First-principles data

ωB97X-D3(BJ) run on gaseous WH4, name: tungsten tetrahydride finished: centre-to-ligand W–H distance = 1.707 angstrom, H–W–H angle = 109 deg
ωB97X-D3(BJ) run on gaseous WH3, name: tungsten trihydride finished: centre-to-ligand W–H distance = 1.715 angstrom, H-W-H bond angle (min.) = 112 deg, ∠(H–W–H)_max = 113 deg
ωB97X-D3(BJ) run on the gas-phase ligand exchange WH2Cp2 + AlH3 → WH3Cp + AlH2Cp (remark: a ground state's spin is unsure) finished: distance between the newly bonded W and H atoms in the first product = 1.74 angstrom, Mayer bond order (MBO) of the newly formed W–H bond in the first product = 0.94, Hirshfeld stockholder charge on the first product's tungsten atom = 0.27 e
ωB97X-D3(BJ) run on ligand redistribution WF₆(g) + SiH(CH₃)₃(g) → WHF₅(g) + SiF(CH₃)₃(g) finished: distance between the newly bonded W and H atoms in the first product = 1.71 angstrom, Mayer bond order (MBO) of the newly formed W–H bond in the first product = 0.95, Hirshfeld stockholder charge on the first product's tungsten atom = 0.91 e, length of the new silicon–fluorine bond in the second reaction product = 1.62 angstrom, Mayer's bond order for the new silicon-fluorine bond in the second-listed product = 1.07, Hirshfeld charge at the Si center of the second product = 0.45 e
ωB97X-D3(BJ) run on gaseous WHCl3⁻, quartet, anion of: trichlorohydridotungsten finished: r(W-H) = 1.705 angstrom, centre-to-ligand W–Cl distance = 2.364 angstrom, Cl-W-Cl bond angle (min.) = 91 deg, ∠(Cl–W–Cl)_max = 129 deg, θ_min(Cl–W–H) = 91 deg, largest Cl–W–H bond angle = 107 deg
ωB97X-D3(BJ) run on ligand redistribution WO₂Cl₂(g) + AlH₃(g) → WH(O)₂Cl(g) + AlH₂Cl(g) finished: distance between the newly bonded W and H atoms in the first product = 1.72 angstrom, Mayer bond order (MBO) of the newly formed W–H bond in the first product = 0.97, Hirshfeld stockholder charge on the first product's tungsten atom = 0.77 e, length of the new aluminum–chlorine bond in the second reaction product = 2.10 angstrom, Mayer's bond order for the new aluminum-chlorine bond in the second-listed product = 1.18, Hirshfeld charge at the Al center of the second product = 0.52 e
ωB97X-D3(BJ) run on ligand redistribution WO₂Cl₂(g) + BH₃(g) → WH(O)₂Cl(g) + BH₂Cl(g) finished: distance between the newly bonded W and H atoms in the first product = 1.72 angstrom, Mayer bond order (MBO) of the newly formed W–H bond in the first product = 0.97, Hirshfeld stockholder charge on the first product's tungsten atom = 0.77 e
ωB97X-D3(BJ) run on gaseous WH2Cl3⁺, singlet, cation of: trichlorodihydridotungsten finished: centre-to-ligand W–H distance = 1.661 angstrom, shortest W–Cl bond length (central atom to ligand) = 2.151 angstrom, longest center-to-ligand W–Cl distance = 2.190 angstrom, Cl-W-Cl bond angle (min.) = 103 deg, ∠(Cl–W–Cl)_max = 119 deg, θ_min(Cl–W–H) = 80 deg
ωB97X-D3(BJ) run on ligand redistribution WOCl₄(g) + SiH₂Cl₂(g) → WH(O)Cl₃(g) + SiHCl₃(g) finished: distance between the newly bonded W and H atoms in the first product = 1.69 angstrom, Mayer bond order (MBO) of the newly formed W–H bond in the first product = 0.91, Hirshfeld stockholder charge on the first product's tungsten atom = 0.64 e, length of the new silicon–chlorine bond in the second reaction product = 2.03 angstrom, Mayer's bond order for the new silicon-chlorine bond in the second-listed product = 1.22, Hirshfeld charge at the Si center of the second product = 0.35 e
ωB97X-D3(BJ) run on ligand redistribution WOF₄(g) + AlH₃(g) → WH(O)F₃(g) + AlH₂F(g) finished: distance between the newly bonded W and H atoms in the first product = 1.71 angstrom, Mayer bond order (MBO) of the newly formed W–H bond in the first product = 0.94, Hirshfeld stockholder charge on the first product's tungsten atom = 0.90 e, length of the new aluminum–fluorine bond in the second reaction product = 1.66 angstrom, Mayer's bond order for the new aluminum-fluorine bond in the second-listed product = 1.08, Hirshfeld charge at the Al center of the second product = 0.61 e
ωB97X-D3(BJ) run on gaseous WH2⁻, sextet, anion of: tungsten dihydride finished: centre-to-ligand W–H distance = 1.887 angstrom, H–W–H angle = 179 deg
ωB97X-D3(BJ) run on the transition state of the gas-phase ligand exchange WH2Cp2 + AlCl3 → WHCp2Cl + AlHCl2, singlet path finished: r_W–H (breaking bond) = 2.45 angstrom, W-H Mayer bond order (breaking bond) = 0.26, r_Al–Cl (breaking bond) = 2.18 angstrom, Al-Cl Mayer bond order (breaking bond) = 0.86, forming W–Cl bond length = 3.03 angstrom, Mayer bond order of the developing tungsten–chlorine bond = 0.33